Relaxed structures from a DFT study of Te on Si's site at the perfect 60° dislocation in Si (Fd-3m)

They can include metastable forms and reference structures, such as a clean host or a free molecule. Learned potentials proposed many of the starting structures, and made any amorphous part.

The defect in the dipole's cell (Si575Te, charge -2), relaxed in r2SCAN:
576
Lattice="18.2425 -18.9558 -1.0481 21.6862 18.9558 0.6063 0 0 15.3992" pbc="T T T"
Si 23.854 -0.393 -0.171
Si 17.616 -2.763 -0.057
Si 25.993 0.494 -0.088
Si 19.848 -16.199 0.01
Si 22.122 -15.389 0.023
Si 15.467 -3.602 0.009
Si 22.102 -3.553 -0.026
Si 24.312 -2.734 0.002
Si 15.5 -15.443 0.062
Si 15.653 -13.091 0.133
Si 22.289 -13.025 0.073
Si 17.858 -12.253 0.088
Si 24.556 -12.259 0.114
Si 17.896 -9.894 0.107
Si 24.6 -9.867 0.113
Si 20.106 -9.082 0.084
Si 13.493 -6.842 0.146
Si 20.048 -6.719 0.054
Si 26.843 -6.642 0.131
Si 15.634 -5.955 0.088
Si 22.259 -5.919 0.055
Si 11.284 -3.181 0.144
Si 13.54 -9.162 0.175
Si 26.851 -9.066 0.172
Si 29.089 -5.744 0.199
Si 29.086 -3.285 0.172
Si 11.341 -9.898 0.34
Si 10.879 -0.932 0.33
Si 31.526 -2.631 0.376
Si 9.117 -6.143 0.481
Si 38.818 -0.436 0.52
Si 34.519 0.388 0.516
Si 6.9 -6.782 0.6
Si 9.127 -3.855 0.588
Si 32.22 -0.325 0.553
Si 34.963 2.719 0.725
Si 4.964 -2.735 0.754
Si 30.795 3.825 0.924
Si 33.033 6.748 0.88
Si 5.421 -0.401 0.967
Si 7.695 0.32 1.035
Si 1.151 0.421 0.975
Si 30.815 6.111 1.011
Si 29.256 0.666 1.112
Si 8.4 2.627 1.134
Si 28.595 9.866 1.135
Si 28.718 2.921 1.267
Si 10.836 3.295 1.343
Si 10.841 5.749 1.299
Si 26.463 6.774 1.296
Si 13.082 9.064 1.32
Si 26.406 9.104 1.283
Si 24.285 13.072 1.345
Si 17.672 5.91 1.433
Si 24.302 5.935 1.387
Si 13.089 6.639 1.362
Si 19.884 6.707 1.428
Si 19.829 9.069 1.399
Si 15.335 9.86 1.377
Si 22.04 9.878 1.372
Si 22.08 12.237 1.394
Si 15.382 12.252 1.38
Si 17.652 13.014 1.416
Si 24.433 15.425 1.416
Si 15.616 2.725 1.496
Si 22.312 2.746 1.536
Si 17.825 3.545 1.515
Si 24.462 3.586 1.481
Si 17.825 15.377 1.469
Si 20.101 16.186 1.478
Si 13.964 -0.46 1.677
Si 20.536 -0.413 1.728
Si 16.103 0.386 1.666
Si 22.715 0.403 1.736
Si 27.278 -0.269 1.818
Si 18.778 -15.398 1.944
Si 18.749 -3.568 1.884
Si 14.364 -2.811 1.928
Si 20.933 -2.76 1.876
Si 16.546 -16.248 1.966
Si 18.947 -13.04 2.002
Si 21.181 -12.231 1.998
Si 21.226 -9.866 2.009
Si 16.801 -9.1 2.038
Si 23.461 -9.074 2.027
Si 16.735 -6.747 2.014
Si 23.42 -6.696 1.992
Si 18.919 -5.928 1.971
Si 25.652 -5.881 2.032
Si 12.351 -3.911 2.047
Si 25.544 -3.499 1.958
Si 27.775 -2.605 2.035
Si 14.596 -12.27 2.069
Si 14.618 -9.933 2.096
Si 27.976 -9.915 2.116
Si 30.226 -6.616 2.146
Si 12.427 -6.194 2.123
Si 10.236 -9.171 2.302
Si 32.513 -5.884 2.254
Si 32.639 -3.501 2.297
Si 10.221 -6.869 2.365
Si 34.98 -2.767 2.353
Si 35.523 -0.443 2.441
Si 31.214 0.675 2.426
Si 5.851 -5.956 2.548
Si 8.106 -2.946 2.548
Si 37.785 0.373 2.458
Si 5.915 -3.626 2.646
Si 33.993 3.602 2.68
Si 10.831 -0.9 2.775
Si 31.794 2.921 2.777
Si 34.078 5.932 2.776
Si 2.192 -0.393 2.899
Si 4.47 0.421 2.937
Si 8.553 -0.662 2.956
Si 4.966 2.752 2.995
Si 29.719 6.823 2.975
Si 29.694 9.126 3.033
Si 7.303 3.477 3.061
Si 7.427 5.866 3.096
Si 27.571 5.983 3.197
Si 9.71 6.607 3.2
Si 11.959 9.908 3.227
Si 25.312 9.92 3.203
Si 25.334 12.254 3.247
Si 12.141 2.626 3.323
Si 27.692 3.641 3.27
Si 14.279 5.877 3.307
Si 16.513 6.689 3.344
Si 23.193 6.729 3.311
Si 16.473 9.068 3.311
Si 23.133 9.082 3.288
Si 18.71 9.855 3.323
Si 18.759 12.221 3.336
Si 20.995 13.028 3.329
Si 25.576 2.784 3.413
Si 14.387 3.494 3.384
Si 21.175 3.556 3.44
Si 21.008 5.915 3.356
Si 21.172 15.386 3.391
Si 23.407 16.232 3.368
Si 12.674 0.304 3.502
Si 18.99 2.748 3.46
Si 17.215 -0.423 3.632
Si 19.38 0.401 3.624
Si 23.921 -0.395 3.688
Si 26.088 0.471 3.699
Si 22.103 -3.554 3.823
Si 17.626 -2.767 3.799
Si 24.318 -2.741 3.846
Si 19.847 -16.196 3.859
Si 15.506 -15.442 3.907
Si 22.118 -15.382 3.871
Si 22.288 -13.02 3.921
Si 17.86 -12.254 3.937
Si 20.106 -9.082 3.932
Si 20.048 -6.719 3.901
Si 15.636 -5.959 3.943
Si 22.26 -5.92 3.903
Si 15.479 -3.604 3.854
Si 11.206 -3.001 3.856
Si 15.654 -13.087 3.974
Si 24.554 -12.254 3.961
Si 17.896 -9.894 3.956
Si 24.6 -9.865 3.961
Si 26.852 -9.067 4.022
Si 13.508 -6.877 4.049
Si 26.843 -6.644 3.979
Si 29.093 -5.758 4.046
Si 29.089 -3.31 4.001
Si 13.548 -9.188 4.053
Si 11.341 -9.911 4.195
Si 31.523 -2.648 4.216
Si 9.126 -6.096 4.317
Si 32.16 -0.331 4.293
Si 6.909 -6.751 4.441
Si 9.118 -3.795 4.412
Si 38.823 -0.442 4.369
Si 34.473 0.391 4.358
Si 4.99 -2.735 4.619
Si 34.969 2.721 4.569
Si 33.029 6.734 4.734
Si 1.135 0.425 4.817
Si 30.824 3.779 4.766
Si 5.523 -0.412 4.859
Si 30.813 6.078 4.859
Si 7.866 0.298 4.974
Si 8.432 2.633 4.995
Si 28.596 9.894 4.977
Si 26.441 6.828 5.085
Si 26.397 9.147 5.103
Si 10.85 3.302 5.202
Si 10.846 5.753 5.154
Si 24.301 5.941 5.229
Si 13.093 6.639 5.214
Si 13.084 9.063 5.172
Si 19.828 9.07 5.248
Si 15.337 9.856 5.229
Si 22.039 9.88 5.22
Si 15.385 12.245 5.232
Si 22.081 12.239 5.244
Si 24.29 13.071 5.194
Si 15.602 2.726 5.341
Si 28.735 2.951 5.265
Si 24.454 3.588 5.315
Si 17.667 5.908 5.282
Si 19.88 6.707 5.275
Si 17.653 13.009 5.265
Si 17.827 15.37 5.317
Si 24.448 15.426 5.275
Si 20.099 16.182 5.325
Si 22.305 2.752 5.375
Si 17.818 3.541 5.361
Si 13.828 -0.503 5.496
Si 15.993 0.376 5.495
Si 22.707 0.408 5.549
Si 20.542 -0.413 5.562
Si 18.753 -3.571 5.738
Si 20.935 -2.759 5.724
Si 27.253 -0.319 5.69
Si 16.549 -16.244 5.816
Si 18.781 -15.4 5.797
Si 23.418 -6.699 5.842
Si 18.926 -5.929 5.822
Si 12.279 -3.74 5.81
Si 25.541 -3.503 5.804
Si 14.366 -2.812 5.764
Si 18.948 -13.042 5.853
Si 14.613 -12.284 5.923
Si 21.182 -12.233 5.85
Si 21.225 -9.866 5.859
Si 16.806 -9.099 5.888
Si 23.461 -9.077 5.878
Si 16.743 -6.744 5.864
Si 12.38 -6.066 5.938
Si 25.652 -5.885 5.883
Si 27.79 -2.637 5.874
Si 14.636 -9.957 5.955
Si 27.977 -9.911 5.967
Si 30.229 -6.613 5.998
Si 10.241 -9.147 6.142
Si 32.516 -5.881 6.104
Si 32.648 -3.497 6.143
Si 10.213 -6.842 6.204
Si 34.988 -2.767 6.2
Si 35.523 -0.442 6.269
Si 37.79 0.375 6.299
Si 31.402 0.642 6.264
Si 5.867 -5.947 6.403
Si 8.168 -2.944 6.422
Si 29.114 0.873 6.402
Si 5.96 -3.614 6.511
Si 34.031 3.611 6.535
Si 31.841 2.932 6.629
Si 34.091 5.94 6.628
Si 2.169 -0.393 6.728
Si 4.427 0.432 6.747
Si 4.963 2.757 6.837
Si 29.715 6.851 6.805
Si 8.756 -0.719 6.914
Si 7.302 3.492 6.902
Si 7.426 5.876 6.941
Si 29.699 9.152 6.869
Si 27.51 6.164 7.023
Si 27.587 3.878 7.064
Si 9.71 6.614 7.05
Si 23.134 9.088 7.136
Si 11.961 9.911 7.079
Si 25.315 9.925 7.051
Si 25.345 12.26 7.098
Si 12.145 2.596 7.183
Si 25.566 2.797 7.242
Si 14.385 3.485 7.239
Si 14.277 5.87 7.161
Si 21.007 5.918 7.203
Si 16.511 6.685 7.196
Si 23.192 6.734 7.153
Si 16.472 9.064 7.163
Si 18.709 9.853 7.174
Si 18.757 12.218 7.188
Si 20.992 13.025 7.179
Si 21.164 15.382 7.239
Si 23.394 16.229 7.211
Si 18.985 2.749 7.305
Si 21.169 3.559 7.283
Si 17.197 -0.421 7.442
Si 12.742 0.279 7.428
Si 19.368 0.4 7.444
Si 23.824 -0.397 7.515
Si 25.969 0.449 7.511
Si 17.614 -2.762 7.64
Si 19.851 -16.2 7.712
Si 22.124 -15.389 7.724
Si 15.466 -3.599 7.708
Si 22.102 -3.555 7.671
Si 24.311 -2.734 7.69
Si 15.52 -15.441 7.767
Si 15.66 -13.09 7.833
Si 22.29 -13.025 7.773
Si 17.863 -12.251 7.788
Si 24.557 -12.258 7.815
Si 17.898 -9.892 7.807
Si 24.601 -9.866 7.813
Si 20.107 -9.082 7.784
Si 13.495 -6.836 7.844
Si 20.048 -6.72 7.753
Si 26.845 -6.64 7.83
Si 15.636 -5.952 7.787
Si 22.259 -5.92 7.753
Si 11.285 -3.178 7.843
Si 13.545 -9.154 7.873
Si 26.853 -9.065 7.873
Si 29.096 -5.75 7.898
Si 29.1 -3.296 7.855
Si 11.345 -9.883 8.038
Si 10.879 -0.929 8.03
Si 31.548 -2.634 8.064
Si 9.118 -6.137 8.179
Si 38.825 -0.438 8.222
Si 32.275 -0.334 8.172
Si 34.547 0.385 8.224
Si 6.901 -6.772 8.298
Si 9.128 -3.85 8.287
Si 34.989 2.721 8.425
Si 4.965 -2.736 8.454
Si 30.823 3.849 8.579
Si 33.041 6.766 8.575
Si 5.42 -0.401 8.668
Si 7.695 0.319 8.735
Si 1.156 0.417 8.677
Si 30.822 6.134 8.69
Si 8.399 2.627 8.834
Si 28.591 9.877 8.829
Si 29.083 0.905 8.855
Si 28.663 3.161 8.96
Si 10.836 3.295 9.043
Si 10.841 5.749 8.999
Si 26.412 6.864 8.967
Si 13.083 9.064 9.023
Si 26.381 9.171 8.974
Si 24.287 13.067 9.043
Si 17.672 5.912 9.133
Si 24.287 5.943 9.078
Si 13.09 6.638 9.064
Si 19.885 6.708 9.126
Si 19.83 9.07 9.099
Si 15.337 9.859 9.082
Si 22.04 9.879 9.07
Si 22.08 12.237 9.093
Si 15.384 12.25 9.086
Si 17.654 13.011 9.118
Si 24.433 15.421 9.116
Si 15.616 2.726 9.196
Si 22.291 2.755 9.224
Si 17.824 3.547 9.213
Si 24.442 3.588 9.151
Si 17.828 15.374 9.171
Si 20.104 16.184 9.179
Si 13.965 -0.457 9.377
Si 20.499 -0.416 9.412
Si 16.104 0.388 9.366
Si 22.662 0.409 9.399
Si 27.192 -0.279 9.466
Si 18.783 -15.397 9.648
Si 18.744 -3.57 9.582
Si 14.365 -2.809 9.628
Si 20.927 -2.76 9.57
Si 16.554 -16.248 9.674
Si 18.95 -13.039 9.703
Si 21.183 -12.229 9.699
Si 21.228 -9.863 9.709
Si 16.801 -9.101 9.737
Si 23.464 -9.07 9.727
Si 16.734 -6.748 9.713
Si 23.422 -6.692 9.69
Si 18.917 -5.929 9.67
Si 25.655 -5.872 9.73
Si 12.352 -3.907 9.747
Si 25.543 -3.486 9.65
Si 27.786 -2.594 9.714
Si 14.597 -12.27 9.766
Si 14.618 -9.932 9.794
Si 27.977 -9.913 9.817
Si 12.43 -6.189 9.822
Si 30.226 -6.608 9.85
Si 10.239 -9.159 10
Si 32.512 -5.875 9.958
Si 32.64 -3.488 10.002
Si 31.227 0.689 9.998
Si 10.222 -6.858 10.064
Si 34.984 -2.768 10.054
Si 35.534 -0.447 10.147
Si 8.106 -2.945 10.249
Si 37.792 0.374 10.16
Si 5.851 -5.955 10.25
Si 5.916 -3.625 10.348
Si 31.788 2.933 10.437
Si 33.996 3.602 10.367
Si 10.832 -0.898 10.476
Si 34.077 5.936 10.468
Si 2.195 -0.397 10.602
Si 4.471 0.42 10.639
Si 8.553 -0.661 10.656
Si 4.967 2.752 10.696
Si 29.72 6.84 10.659
Si 29.697 9.142 10.726
Si 7.304 3.478 10.762
Si 7.428 5.867 10.796
Si 27.573 3.845 10.891
Si 27.517 6.145 10.872
Si 9.711 6.608 10.901
Si 11.96 9.913 10.929
Si 25.306 9.931 10.921
Si 12.143 2.626 11.024
Si 14.281 5.877 11.009
Si 16.515 6.689 11.047
Si 23.188 6.733 11.008
Si 16.475 9.067 11.014
Si 23.13 9.086 10.989
Si 18.713 9.853 11.026
Si 18.761 12.219 11.039
Si 25.331 12.261 10.957
Si 20.997 13.026 11.031
Si 25.536 2.808 11.095
Si 14.389 3.493 11.086
Si 21.169 3.56 11.139
Si 21.004 5.918 11.058
Si 21.173 15.384 11.093
Si 23.41 16.225 11.071
Si 12.677 0.305 11.203
Si 18.987 2.748 11.16
Si 17.215 -0.423 11.335
Si 23.821 -0.398 11.345
Si 19.379 0.402 11.327
Si 25.963 0.47 11.334
Si 22.094 -3.556 11.518
Si 17.626 -2.766 11.499
Si 24.305 -2.735 11.537
Si 19.85 -16.197 11.561
Si 15.497 -15.439 11.606
Si 22.12 -15.381 11.572
Si 22.289 -13.019 11.622
Si 17.858 -12.254 11.636
Si 20.105 -9.083 11.632
Si 20.046 -6.72 11.6
Si 15.637 -5.958 11.643
Si 22.258 -5.921 11.601
Si 15.48 -3.603 11.554
Si 11.207 -3 11.558
Si 15.65 -13.086 11.673
Si 24.556 -12.252 11.661
Si 17.895 -9.894 11.656
Si 24.601 -9.862 11.66
Si 26.853 -9.063 11.721
Si 13.509 -6.874 11.749
Si 26.842 -6.637 11.678
Si 29.088 -5.741 11.748
Si 29.083 -3.28 11.701
Si 13.551 -9.184 11.752
Si 11.344 -9.901 11.893
Si 31.523 -2.61 11.916
Si 9.126 -6.096 12.019
Si 32.138 -0.274 11.998
Si 6.91 -6.753 12.143
Si 9.119 -3.795 12.113
Si 38.825 -0.443 12.071
Si 34.468 0.399 12.051
Si 4.99 -2.736 12.321
Si 34.956 2.724 12.266
Si 30.852 3.82 12.435
Si 33.039 6.747 12.428
Si 1.137 0.425 12.518
Si 30.819 6.114 12.55
Si 5.524 -0.413 12.561
Te 29.095 0.726 12.618
Si 7.867 0.298 12.674
Si 8.433 2.633 12.695
Si 28.598 9.891 12.68
Si 28.673 3.217 12.799
Si 26.434 6.841 12.829
Si 26.395 9.158 12.828
Si 10.851 3.302 12.902
Si 10.847 5.753 12.854
Si 24.293 5.951 12.931
Si 13.094 6.64 12.914
Si 13.084 9.065 12.872
Si 15.337 9.86 12.931
Si 22.041 9.878 12.924
Si 22.083 12.237 12.947
Si 15.383 12.251 12.935
Si 24.292 13.067 12.907
Si 15.605 2.724 13.044
Si 24.44 3.6 13.015
Si 17.669 5.906 12.985
Si 19.883 6.704 12.981
Si 19.83 9.068 12.952
Si 17.653 13.009 12.967
Si 17.826 15.37 13.02
Si 24.45 15.423 12.981
Si 20.099 16.182 13.026
Si 22.296 2.755 13.077
Si 17.821 3.539 13.066
Si 13.832 -0.504 13.199
Si 15.999 0.375 13.201
Si 20.544 -0.411 13.269
Si 22.709 0.414 13.263
Si 18.753 -3.572 13.438
Si 20.936 -2.759 13.426
Si 26.974 -0.369 13.383
Si 16.54 -16.243 13.515
Si 18.775 -15.4 13.495
Si 21.18 -12.233 13.549
Si 23.414 -6.699 13.541
Si 18.925 -5.931 13.522
Si 12.279 -3.743 13.511
Si 25.522 -3.505 13.505
Si 14.366 -2.814 13.465
Si 18.945 -13.041 13.552
Si 14.599 -12.295 13.622
Si 21.224 -9.867 13.559
Si 16.801 -9.104 13.588
Si 23.46 -9.077 13.577
Si 16.741 -6.747 13.564
Si 12.379 -6.069 13.639
Si 25.648 -5.888 13.582
Si 27.767 -2.631 13.584
Si 14.629 -9.964 13.655
Si 27.977 -9.909 13.665
Si 30.225 -6.603 13.699
Si 10.239 -9.154 13.844
Si 32.51 -5.865 13.802
Si 32.637 -3.474 13.847
Si 10.212 -6.848 13.905
Si 34.983 -2.762 13.899
Si 35.508 -0.437 13.969
Si 37.779 0.377 13.996
Si 5.868 -5.951 14.105
Si 8.168 -2.946 14.123
Si 31.304 0.672 14.057
Si 5.96 -3.618 14.212
Si 33.986 3.587 14.228
Si 31.764 2.952 14.35
Si 34.073 5.922 14.326
Si 2.17 -0.391 14.429
Si 4.427 0.433 14.446
Si 4.965 2.758 14.537
Si 29.723 6.836 14.516
Si 8.756 -0.72 14.615
Si 7.303 3.493 14.602
Si 7.427 5.877 14.64
Si 29.697 9.14 14.573
Si 27.542 6.077 14.724
Si 9.71 6.615 14.749
Si 27.624 3.763 14.814
Si 23.137 9.085 14.841
Si 11.96 9.917 14.776
Si 25.323 9.911 14.78
Si 25.349 12.251 14.812
Si 12.145 2.594 14.882
Si 25.547 2.807 14.946
Si 14.386 3.483 14.939
Si 14.277 5.869 14.86
Si 21.012 5.914 14.91
Si 16.511 6.684 14.896
Si 23.197 6.732 14.866
Si 16.472 9.063 14.862
Si 18.709 9.852 14.875
Si 18.757 12.217 14.888
Si 20.991 13.024 14.88
Si 21.163 15.382 14.939
Si 23.393 16.232 14.912
Si 18.993 2.747 15.011
Si 21.178 3.554 14.996
Si 17.209 -0.421 15.149
Si 12.741 0.277 15.128
Si 19.384 0.399 15.16
